DFT results

r2SCAN+rVV10 predicts that a rock-salt barium telluride(110) slab (top layer BaTe, then BaTe) has a surface energy of 0.67 J/m2. r2SCAN+rVV10 predicts that a CuPt-type InGaAs2(11-20) slab (top layer InGaAs2, then InGaAs2) has a surface energy of 0.69 J/m2. r2SCAN predicts that the (001) surface of CaSeO4 (I41/a) (ending in 2 O over CaSe) has a surface energy of 0.50 J/m2. r2SCAN gives a Co5Ir(001) slab (C2/m) (top layer half a layer of Ir, then Co) a surface energy of 2.70 J/m2. r2SCAN+rVV10 predicts that a CdGa4Sb4Se(11-20) slab (R3m) (top layer CdGa4Sb4Se, then CdGa4Sb4Se) has a surface energy of 0.64 J/m2. r2SCAN gives a Zr6NiGa2(10-10) slab (P-62m) (top layer Zr, then Ga) a surface energy of 1.81 J/m2. r2SCAN gives a Ti2Bi(103) slab (I4/mmm) (top layer half a layer of Ti, then Ti and Bi) a surface energy of 1.26 J/m2. r2SCAN predicts that a SrZnPF(102) slab (P4/nmm) (top layer ZnF, then SrP) has a surface energy of 0.60 J/m2.